DFT results

| Crystal | Space group | Functional | Result |
|---|---|---|---|
| Fe5B2S | No. 140 | r²SCAN with spin-orbit coupling in second variation | orbital moment of the most magnetic atom in r2SCAN 0.039 μB |
| Ca3AlN3 (calcium aluminum nitride) | No. 123 | r²SCAN | net moment 0.00 μB per atom |
| Co2Au2Se5 (cobalt gold selenide) | No. 12 | r²SCAN+rVV10 | volume 18.7 Å³ per atom |
| Mg2CdTe3 (magnesium cadmium telluride) | No. 9 | r²SCAN+rVV10 | volume 33.8 Å³ per atom |